First-principles data

| formula | case | functional | remark | log10 of the first-order rate constant in s⁻¹ for reaction of the adsorbed reactant at 25 °C | log10 of the first-order rate constant in s⁻¹ for reaction of the adsorbed reactant at 250 °C | log10 of the first-order rate constant in s⁻¹ for reaction of the adsorbed reactant at 600 °C |
|---|---|---|---|---|---|---|
| α-cristobalite SiO2(101) slab with a surface concentration of 4.9 F atoms per nm² | etch step (*O)2SiF2 + Cl(g) → (*O)SiClF2 + *O• (Cl• breaking the Si-O back bond, from the Si side; once the site has reacted with 1 HF), 1.63 nm^2 surface supercell | transition-state theory on r2SCAN+rVV10 | this method missed its lab check on barriers; semilocal DFT tends to lower or remove radicals' barriers | -11.7 | -1.4 | 4.2 |